First-principles data

| Compound | Symmetry | Method | V_MLIP (MLIP-relaxed geometry, not DFT-relaxed) [Å³ per atom] | Formation energy from a machine-learning potential on its own relaxed structure without DFT relaxation [eV/atom] | MLIP energy above competing phases (MLIP-relaxed structure, no DFT relaxation) [meV per atom] |
|---|---|---|---|---|---|
| SiPN3 | P21 | a learned potential, on a structure that the potential relaxed and DFT didn't | 11.05 | -0.745 | 8 |